We ran r2SCAN on a Zn atom (bonded to 4 O; 3.57 Å from the defect) at an O vacancy (charge 0; the missing O was bonded to 1 Ga and 3 Zn; nearest metals Ga at 1.6 Å, Zn at 1.8 Å, Zn at 1.8 Å, Zn at 3.1 Å and Ga at 3.4 Å) in amorphous InGaZnO4 generated with a cooling rate of 3 K/ps (remark: not checked against measurements; a learned potential made the glass; with the core hole its sign may differ) and found that its initial-state Zn 1s core-level binding energy shift relative to the Zn average in the defect-free film is -0.03 eV and its ΔEB(Zn 1s, initial state) with respect to the same site in the defect-free cell is 0.01 eV.
We ran PBEsol ΔSCF on HSE06 geometries on an O atom (bonded to 4 Hf at 2.10 to 2.23 Å; 4.9 Å into the amorphous HfO2 from the SiO2/HfO2 interface nearest the channel's upper face) in a stack of Si(001)/SiO2/HfO2 stack (remark: atoms' shifts narrowly missed their lab check; one small model of the interface; a final state kept from drawing electrons into an empty level; includes this model's interface dipole) and found that its O 1s core-electron binding-energy shift ΔEb against the interior average of the amorphous SiO2 on the top face of the channel is -1.04 eV, its initial-state O 1s CLS vs. the mean line inside a-SiO2 on the upper channel face is 0.19 eV and its final-state contribution to the O 1s core-level shift relative to the mean line inside the amorphous SiO2 on the upper face of the channel is -1.23 eV.
We ran r2SCAN on the (112) antiphase boundary in boron nitride (BN) in F-43m, #216 (per-boundary average, two distinct boundaries) (remark: not checked against measurements; the two boundaries charge each other, so it depends on their spacing) and found that its fault energy per unit area is 7831 mJ/m².
When migration of the H interstitial in ruthenium monosilicide (RuSi) in Pm-3m, #221 is calculated with RPBE on rescaled r2SCAN geometries (remark: not checked against measurements), the Em (3D diffusion, without ZPE) is 0.16 eV and the energy barrier to diffusion in 3D with zero-point vibrational energy from r2SCAN is 0.10 eV.
When the vacancy–B complex (Vac_C–B_Si) in 4H-carborundum (4H polytype, charge +1, C3v symmetry, local vibrational mode: the only one, mostly of atoms other than the defect's B, 2-fold degenerate, in a phonon gap) is calculated with r2SCAN (remark: its lab check passed, but had no case like this), the change in harmonic wavenumber when the defect's boron-11 atom is replaced by boron-10 is 2.0 cm^-1.
We ran RPBE//rev-vdW-DF2 on the reaction TaH2Cp2* → TaHCp2* + H* on Si-terminated TaSi2(10-12) (remark: the barrier may be too low, as DFT didn't follow the whole path; the barrier may be far too high, as the path may not begin at the reactant's lowest pose) and found that its reaction barrier measured from the adsorbed reactant is 0.81 eV.
When the O–As complex (O_i–As_Si) in low quartz (silicon(IV) oxide) (charge 0, spin 1/2, about C1 symmetry, nucleus: Si with 4 O at 1.60 to 1.61 Å, 3.57 Å from the atom with the most spin) is calculated with r2SCAN on HSE06 geometries, the Voronoi spin population of the atom is 0.000 electrons.
When the transition state of the gas-phase protolysis Ru(C2H5)Cp(CO)2 + HI → Ru(C2H5)I(CO)2 + CpH (singlet path) is calculated with ωB97X-D3(BJ), the magnitude of ν_imag is 420 cm^-1 and the Σq_Hirshfeld (atoms of reactant 1) is 0.51 e.